Task: estimate the ωB97M-V//r2SCAN+rVV10 result for the ligand transfer F* + Si(CH3)4 → CH3* + SiF(CH3)3, which hands CH3 to a top Ga atom (originally bonded to 3 N and 3 F) on GaN(0001):F (3 F per 4 top Ga) (surface area of 1.40 nm² per cell) (remark: not checked against measurements; the polar slab has an unscreened field).
Answer: energy of the most stable bound state found, relative to the separated reactants -2.20 eV

Task: estimate the HSE06-D3(BJ)//r2SCAN+rVV10 result for the ligand transfer F* + SiCl2(CH3)2 → Cl* + SiFCl(CH3)2, which hands Cl to a top Hf atom (originally bonded to 6 F) on amorphous form of HfOF2 (surface area of 1.39 nm² per cell) (remark: not checked against measurements; one site of one small amorphous model).
Answer: energy of the most stable bound state found, relative to the separated reactants -1.40 eV and ΔE_rxn from the most strongly bound state found to the separated products 1.19 eV

Q: What does rev-vdW-DF2//r2SCAN+rVV10 give for the ligand transfer F* + ZrCl4 → Cl* + ZrFCl3, which hands Cl to a top Zn atom (originally bonded to 4 F and 1 O) on fluorinated (10-10)-oriented wurtzite ZnO, fluorine areal density 11.9×10¹⁴ cm⁻² (surface area of 1.34 nm² per cell) (remark: not checked against measurements; the surface is metastable, as it has a lower form)?
A: The energy of the most stable bound state found, relative to the separated reactants is -2.34 eV and the ΔE_rxn from the most strongly bound state found to the separated products is 1.58 eV.

Q: What does HSE06-D3(BJ)//r2SCAN+rVV10 give for the ligand transfer F* + NbCl5 → Cl* + NbFCl4, which hands Cl to a top Ga atom (originally bonded to 5 F) on GaF3(01-12) surface at its five-coordinated site (surface area of 2.01 nm² per cell) (remark: not checked against measurements)?
A: The energy of the most stable bound state found, relative to the separated reactants is -2.22 eV.

Task: estimate the rev-vdW-DF2//r2SCAN+rVV10 result for the ligand transfer F* + SiHCl(CH3)2 → Cl* + SiHF(CH3)2, which hands Cl to a top Zn atom (originally bonded to 5 F) on ZnF2(110) facet (surface area of 1.65 nm² per cell) (remark: not checked against measurements).
Answer: energy of the most stable bound state found, relative to the separated reactants -1.58 eV and ΔE_rxn from the most strongly bound state found to the separated products 0.95 eV

Q: What does HSE06-D3(BJ)//r2SCAN+rVV10 give for the ligand transfer F* + Sn(acac)2 → acac* + SnF(acac), which hands acac to a top Al atom (originally bonded to 2 O and 2 F) on fluorinated (0001)-oriented alpha-phase Al2O3, fluorine areal density 10.2×10¹⁴ cm⁻² (surface area of 1.37 nm² per cell) (remark: not checked against measurements; the starting site has a lower form)?
A: The energy of the most stable bound state found, relative to the separated reactants is -3.45 eV and the ΔE_rxn from the most strongly bound state found to the separated products is 1.90 eV.

Task: estimate the rev-vdW-DF2//r2SCAN+rVV10 result for the ligand transfer F* + HBr → Br* + HF, which hands Br to a top Al atom (originally bonded to 5 F) on α-AlF3(01-12) at its fivefold site (1.92 nm² cell) (remark: not checked against measurements).
Answer: energy of the most stable bound state found, relative to the separated reactants -1.06 eV

Q: What does RPBE//r2SCAN+rVV10 give for the ligand transfer F* + Al(CH3)3 → CH3* + AlF(CH3)2, which hands CH3 to a top Zr atom (originally bonded to 6 F) on (100) surface of β-ZrF4 (surface area of 1.54 nm² per cell) (remark: not checked against measurements)?
A: The energy of the most stable bound state found, relative to the separated reactants is -0.29 eV and the ΔE_rxn from the most strongly bound state found to the separated products is 0.74 eV.

Task: estimate the rev-vdW-DF2//r2SCAN+rVV10 result for the ligand transfer F* + AlCl3 → Cl* + AlFCl2, which hands Cl to a top Hf atom (originally bonded to 5 F and 3 O) on m-HfO2(-111) fluorinated to 18.3 F per nm² (surface area of 1.31 nm² per cell) (remark: not checked against measurements; the starting site has a lower form; the surface is metastable, as it has a lower form).
Answer: energy of the most stable bound state found, relative to the separated reactants -1.40 eV

Q: What does rev-vdW-DF2//r2SCAN+rVV10 give for the ligand transfer F* + CCl4 → Cl* + CFCl3, which hands Cl to a top Hf atom (originally bonded to 6 F) on HfF4(100) facet (surface area of 1.52 nm² per cell) (remark: not checked against measurements)?
A: The energy of the most stable bound state found, relative to the separated reactants is -0.27 eV and the ΔE_rxn from the most strongly bound state found to the separated products is 0.35 eV.

Q: What does r2SCAN+rVV10 give for the ligand transfer F* + BBr3 → Br* + BFBr2, which hands Br to a top La atom (originally bonded to 9 F) on LaF3(0001) facet (surface area of 1.33 nm² per cell) (remark: not checked against measurements)?
A: The energy of the most stable bound state found, relative to the separated reactants is -2.38 eV and the ΔE_rxn from the most strongly bound state found to the separated products is 1.46 eV.

Task: estimate the r2SCAN+rVV10 result for the ligand transfer F* + HBr → Br* + HF, which hands Br to a top Sc atom (originally bonded to 5 F) on ScF3(100) surface at its five-coordinated site (surface area of 1.62 nm² per cell) (remark: not checked against measurements).
Answer: energy of the most stable bound state found, relative to the separated reactants -1.44 eV and ΔE_rxn from the most strongly bound state found to the separated products 1.40 eV

Q: What does HSE06-D3(BJ)//r2SCAN+rVV10 give for the ligand transfer F* + Ga(CH3)3 → CH3* + GaF(CH3)2, which hands CH3 to a top Zr atom (originally bonded to 5 F and 3 O) on m-ZrO2(-111) fluorinated to 18.0 F per nm² (surface area of 1.33 nm² per cell) (remark: not checked against measurements; the starting site has a lower form; the surface is metastable, as it has a lower form)?
A: The energy of the most stable bound state found, relative to the separated reactants is -1.20 eV and the ΔE_rxn from the most strongly bound state found to the separated products is 2.10 eV.

Task: estimate the r2SCAN+rVV10 result for the ligand transfer F* + GaCl3 → Cl* + GaFCl2, which hands Cl to a top In atom (originally bonded to 6 F) on InF3(01-12) facet (surface area of 1.17 nm² per cell) (remark: not checked against measurements).
Answer: energy of the most stable bound state found, relative to the separated reactants -2.20 eV and ΔE_rxn from the most strongly bound state found to the separated products 2.23 eV